{"compound": "tetragonal Si3C", "space_group": "P-4m2", "method": "r2SCAN", "degree of cancellation of the positive thermal expansivity contribution by negative-γ phonon modes at T = 300 K (r2SCAN meta-GGA) [%]": 16, "r2SCAN full-QHA average linear CTE at 300 K [ppm/°C]": 3.0, "mean linear CTE mismatch with 21 × 10⁻⁶/K at 300 K (r2SCAN) [ppm/°C]": 18.0}
{"compound": "tetragonal TiHf2O6", "space_group": "P42/mnm", "method": "r2SCAN0", "static dielectric constant": 39.0}
{"compound": "orthorhombic GaDy3S6", "space_group": "Cmc21", "method": "r2SCAN+rVV10", "calculated density [g/cm³]": 5.54, "E_hull (compound itself excluded from the hull) [meV per atom]": -7, "lab value": "density 5.58 g/cm³ (orthorhombic, X-ray density)"}
{"compound": "orthorhombic AlZnON", "space_group": "Pmc21", "method": "r2SCAN", "rigidity modulus [GPa]": 79, "Young modulus [GPa]": 206}
{"compound": "tetragonal Bi2InSr", "space_group": "P4/mmm", "method": "r2SCAN", "red-green coordinate a* minus yellow-blue coordinate b*": -0.8}
{"compound": "tetragonal AlMoSi", "space_group": "I4mm", "method": "r2SCAN+rVV10", "spectral bandwidth of optical hyperbolicity [eV]": 0.00, "C*ab": 10, "lightness in CIE L*a*b* colour space": 66, "a*": 5, "CIE b*": -8, "plasma energy (minimum over polarisation directions) [eV]": 3.00}
{"compound": "L12 Ir3Sc", "system": "start: r²SCAN", "method": "G₀W₀@r2SCAN", "Z(EF) from r2SCAN-based G0W0": 0.73, "G0W0 band narrowing at the Fermi level (r2SCAN starting point) [%]": 3, "r2SCAN+G0W0 occupied QP bandwidth [eV]": 9.28}
{"compound": "CdAuO2", "space_group": "P-1", "method": "HSE06", "calculated energy band gap [eV]": 2.23}
{"compound": "orthorhombic La3As2O", "space_group": "Pnma", "method": "r2SCAN+rVV10", "volume [Å³ per atom]": 25.8}
{"compound": "Rb2Tl4O7", "space_group": "P-31m", "system": "(21-30) surface", "method": "r2SCAN+rVV10", "ionization potential [eV]": 5.45}
{"compound": "orthorhombic ZrLi4O4", "space_group": "Cmcm", "method": "r2SCAN", "magnetic moment per atom [μB/atom]": 0.00}
{"compound": "orthorhombic FeMnNiO4", "space_group": "Imma", "system": "(121) face", "method": "r2SCAN", "γ_surf [J/m2]": 1.37}